formula & symmetry & system & functional & remark & result \\
\hline
HfZrO4 & Pc & Al on Hf's site next to La on Zr's site, polar orthorhombic phase, Hf and Zr in alternate (001) planes, charge -1, spin 1/2, about C1 symmetry, nucleus: Zr with 7 O at 2.06 to 2.28 Å, 2.14 Å from the atom with the most spin & HSE06 hybrid DFT & this charge is never the stable one & ⁹¹Zr quadrupole coupling constant C$_{Q}$ 30.2 MHz; EFG asymmetry parameter η 0.38; site spin magnetisation (Voronoi-cell integration) -0.019 electrons; spin-up minus spin-down s occupation in the atom's PAW sphere -0.003 electrons; N$_{p}$↑ − N$_{p}$↓ in the atom's PAW sphere -0.001 electrons; d contribution to the site's PAW-sphere spin magnetisation -0.014 electrons \\
monoclinic ZrO$_{2}$ & #14 & Mg substitutional on Zr neighboring a N substitutional on O, charge 0, spin 1/2, on the O site with 3 Zr at a mean 2.09 Å, about C1 symmetry, nucleus: Zr with 6 O at 2.05 to 2.31 Å and 1 N at 2.26 Å, 2.26 Å from the atom with the most spin & DD-PBE0 on HSE06 geometries & - & ⁹¹Zr quadrupole coupling constant C$_{Q}$ -30.0 MHz; site spin magnetisation (Voronoi-cell integration) -0.003 electrons \\